Task: estimate the HISS result for a C dangling bond (backed by three Si) near the interface of SiO2 on the polar faces of 4H-SiC (0.8 Å into the 4H-SiC from interface 2, the C face, (000-1), of 4H-SiC against SiO2, total charge 0, reaction: C• + H2 → C-H + H) (remark: one path at one site in one model; the same calculation in HSE06 missed its lab check).
Answer: ETS − EIS 0.25 eV

Task: estimate the HSE06 result for a regular Al-O bond near the interface of Al2O3 on Ga-terminated GaAs(001) (1.2 Å into the amorphous Al2O3 from interface 1, the upper cation-terminated (001) face of GaAs against Al2O3, total charge 0, reaction: Al-O + H2O → Al-OH + H-O) (remark: one path at one site in one model; not checked against measurements).
Answer: ETS − EIS 0.99 eV, ETS − EFS 0.10 eV and ΔE = E_final − E_initial 0.89 eV

Task: estimate the HISS result for a regular In-O bond near the boundary between an amorphous SiO2 layer and its amorphous InGaZnO4 underlayer (model 2) (0.4 Å into the amorphous SiO2 from interface 1, total charge 0, reaction: among the atoms of In-O + HCl, a step that breaks In-O, In-O and In-O and forms In-O, In-O, In-Cl and Zn-O) (remark: one path at one site in one model; a more direct path may be much lower; an end point may not be fully relaxed; may include a change elsewhere in the stack; more than one step, with one saddle converged; not checked against measurements).
Answer: ETS − EIS 0.73 eV

Task: estimate the r2SCAN result for a regular Si-N bond near the interface of Si2N2O on Si(001) (2.2 Å into the amorphous Si2N2O from interface 1, total charge 0, reaction: Si-N + H2 → Si-H + H-N) (remark: one path at one site in one model; not checked against measurements).
Answer: ETS − EIS 0.85 eV, ETS − EFS 1.68 eV and ΔE = E_final − E_initial -0.83 eV